Calculated properties

## Nb4Hf4CsSi8Sb4Te4 in Cmmm
r2SCAN+rVV10 results
net spin moment: 0.00 μ_B/atom

## AlSe in P63/mmc
DFT-HSE06 results
formation energy from the elements: -0.85 eV/atom